First-principles data

Si5C3 (No. 160), +2% [0001] uniaxial strain, lateral dimensions fixed by DFT-PBEsol (remark: without LO-TO splitting) -> highest zone-center phonon 832 cm-1